Crystal & Space group & Case & Method & Remark & A$_{iso}$(¹⁷⁷Hf) [MHz] & ¹⁷⁷Hf dipolar HFC A$_{dip}$ (A∥ = A$_{iso}$ + 2A_dip) [MHz] \\
\hline
monoclinic HfO2 & P21/c & C on O's site next to Ta on Hf's site, charge -2, spin 1/2, on the O site with 4 Hf at a mean 2.20 Å, about C1 symmetry, nucleus: Hf with 6 O at 2.06 to 2.27 Å and 1 C at 2.19 Å, 3.42 Å from the atom with the most spin & r2SCAN on HSE06 geometries & hardly checked against measurements for such a metal; the isotropic part lacks core polarization & 5.57 & -0.90 \\